First-principles data

orthorhombic Ti₂InB₂ in Cmmm, orthorhombic; HSE06; enthalpy of formation: -0.71 eV/atom
rhombohedral KLi₄NBr₂ in R3̄m, rhombohedral; HSE06; enthalpy of formation: -1.04 eV/atom
tetragonal CSi₂ in I4₁/amd, tetragonal; PET-MAD-S 1.6 (machine-learned potential); enthalpy of formation: 0.12 eV/atom
zircon-type YVO₄; optB88-vdW; enthalpy of formation: -3.39 eV/atom